Computed values

## 4H-SiC, complex formed by interstitial H and P replacing Si, Si(h) site, total magnetization 0 μ_B (q = +2) and 1 μ_B (q = +1), metastable structure at q = +2
DFT-r2SCAN results
remark: one charge is never the lowest (negative U); the pair isn't bound at some charges; one vibration describes it poorly; such barriers missed their lab check, and real ones can be far lower
Eb,p (classical, CC diagram, q = +1 before capture): 0.01 eV

## zinc-blende SiGe in F-43m, interstitial B, an ordered alloy, net spin 0 μB at charge +1 and 1 μB at charge 0, in a metastable form at charge 0
DD-r2SCAN results
remark: one charge is never the lowest (negative U); such barriers missed their lab check, and real ones can be far lower
Eb,p (classical, CC diagram, q = 0 before capture): 0.02 eV

## monoclinic HfO2, Li replacing Hf, total spin moment of 1 μB in the -2 charge state and 0 μB in the -3 charge state
DFT-r2SCAN results
remark: one charge is never the lowest (negative U); the host also self-traps holes; from an extrapolated curve; such barriers missed their lab check, and real ones can be far lower
Eb,p (classical, CC diagram, q = -3 before capture): 0.00 eV
Marcus-theory energy barrier to hole capture, initial charge -3: 0.02 eV

## beta-Si3N4, N on the Si site, total spin moment of 1 μB in the -4 charge state and 0 μB in the -5 charge state
DFT-HSE06 results
remark: one charge is never the lowest (negative U); the same atoms are lower as another defect; an unsure charge correction; such barriers missed their lab check, and real ones can be far lower
classical electron trapping barrier from configuration-coordinate potential energy curves, defect charge -4 before capture: 0.03 eV
Marcus barrier for electron capture in charge state -4: 0.02 eV

## monoclinic InGaZnO4 in P2/m, Ir replacing Ga, cation-ordered structure, total magnetic moment 0 μB for q = +2 and 1 μB for q = +1
HISS results
remark: such barriers missed their lab check, and real ones can be far lower
classical electron trapping barrier from configuration-coordinate potential energy curves, defect charge +2 before capture: 0.15 eV
Marcus barrier for electron capture in charge state +2: 0.17 eV
Eb,p (classical, CC diagram, q = +1 before capture): 0.03 eV
Marcus-theory energy barrier to hole capture, initial charge +1: 0.02 eV

## sapphire (Al2O3), interstitial Co, total spin moment of 0 μB in the -1 charge state and 1 μB in the -2 charge state
HISS results
remark: a lower electronic state was found; the carrier changes its orbital on the way; one vibration describes it poorly; such barriers missed their lab check, and real ones can be far lower
classical electron trapping barrier from configuration-coordinate potential energy curves, defect charge -1 before capture: 0.81 eV

## alpha-GaN, N self-interstitial, total spin moment of 1 μB in the +2 charge state and 2 μB in the +1 charge state
DD-r2SCAN results
remark: from an extrapolated curve; such barriers missed their lab check, and real ones can be far lower
classical electron trapping barrier from configuration-coordinate potential energy curves, defect charge +2 before capture: 0.90 eV

## monoclinic ZrO2 in P21/c, Te on O's site, on the O site with 3 Zr neighbours at a mean 2.09 Å, net spin 1 μB at charge +3 and 0 μB at charge +2, in a metastable form at charge +3
HISS results
remark: it has rearranged away from the named sites; one charge is never the lowest (negative U); such barriers missed their lab check, and real ones can be far lower
classical electron trapping barrier from configuration-coordinate potential energy curves, defect charge +3 before capture: 1.54 eV
Marcus barrier for electron capture in charge state +3: 1.72 eV

## α-quartz SiO2 in P3_221, Cd replacing Si, total spin moment of 1 μB in the +1 charge state and 0 μB in the 0 charge state
DD-r2SCAN results
remark: it has rearranged away from the named sites; the same atoms are lower as another defect; from an extrapolated curve; such barriers missed their lab check, and real ones can be far lower
Eb,p (classical, CC diagram, q = 0 before capture): 0.56 eV

## beta-Ga2O3 in C2/m, Te on O's site, on the O site with 3 Ga neighbours at a mean 1.91 Å, net spin 1 μB at charge +3 and 0 μB at charge +2
HISS results
remark: one charge is never the lowest (negative U); such barriers missed their lab check, and real ones can be far lower
classical electron trapping barrier from configuration-coordinate potential energy curves, defect charge +3 before capture: 0.95 eV
Marcus barrier for electron capture in charge state +3: 0.98 eV

## cubic In2O3, Fe replacing In, at the In site with 6 O neighbors (average distance 2.18 Å), spin moment 3 μB in the +2 charge state and 4 μB in the +1 charge state, with the +1 charge state in a metastable structure
DFT-HSE06 results
remark: a lower electronic state was found; the carrier changes its orbital on the way; the host also self-traps holes; such barriers missed their lab check, and real ones can be far lower
Eb,p (classical, CC diagram, q = +1 before capture): 0.06 eV
Marcus-theory energy barrier to hole capture, initial charge +1: 0.08 eV

## c-Si, S at a substitutional site, total spin moment of 1 μB in the +1 charge state and 0 μB in the 0 charge state
DFT-HSE06 results
remark: from an extrapolated curve; such barriers missed their lab check, and real ones can be far lower
classical electron trapping barrier from configuration-coordinate potential energy curves, defect charge +1 before capture: 0.85 eV

## zinc-blende GaAs in F-43m, interstitial Ni, net spin 1 μB at charge +1 and 0 μB at charge 0, in a metastable form at charge 0
DFT-r2SCAN results
remark: one charge would lose its carrier to a band; the carrier changes its orbital on the way; one vibration describes it poorly; from an extrapolated curve; such barriers missed their lab check, and real ones can be far lower
Eb,p (classical, CC diagram, q = 0 before capture): 0.17 eV
Marcus-theory energy barrier to hole capture, initial charge 0: 0.15 eV